DFT results

Within rSCAN, hafnium bismuth antimonide (Hf6BiSb) (P-6m2, hexagonal) is found to have a calculated band gap Eg of 0.00 eV.
Within HSE06 hybrid DFT, HfZr2TiO8 (I-42m) is found to have a calculated band gap Eg of 5.18 eV.
A nanosheet of Ga2SeTe2 was studied in LDA (VWN), where its calculated band gap Eg equals 0.00 eV.
PdNi6Al intermetallic (P4/mmm, tetragonal) (biaxially strained by -0.8% in the (001) plane) was studied in GGA-PBEsol, where its calculated band gap Eg equals 0.00 eV.
Within rSCAN, NbW intermetallic (P4/nmm, tetragonal) is found to have a calculated band gap Eg of 0.00 eV.
Within rev-vdW-DF2, GeAs2CTe5 (P3m1) is found to have a calculated band gap Eg of 0.00 eV.
Within HSE06 hybrid DFT, hafnium zirconium titanium oxide (Hf2ZrTiO8) (Cm, monoclinic) (pressurized to 2 GPa) is found to have a calculated band gap Eg of 4.46 eV.
InAlAsSb (R3m) (on the lattice of GaAlAsSb) was studied in r2SCAN meta-GGA, where its calculated band gap Eg equals 0.22 eV.
Within r2SCAN meta-GGA, molybdenum monoboride (MoB) (I4_1/amd, tetragonal) (biaxially strained by +1% in the (100) plane) is found to have a calculated band gap Eg of 0.00 eV. In experiments on unstrained MoB (α, I41/amd), the band gap is 0 eV (metallic, no gap).
AsTe (Fm-3m, cubic) (biaxially strained by -0.5% in the (001) plane) was studied in GGA-PBE, where its calculated band gap Eg equals 0.00 eV.
Ta2WMoC4 (Amm2) was studied in r2SCAN meta-GGA, where its calculated band gap Eg equals 0.00 eV.
Within GGA-PBEsol, TeSe (C2) (C2 order with 100% unlike pairs) (remark: doubtful: the gap is so narrow that the bands may be crossed or inverted) is found to have a calculated band gap Eg of 0.07 eV. Measurements on Se0.5Te0.5 (alloy, P3121) find an optical gap of 0.75 eV (approximate, nominal composition, optical absorption).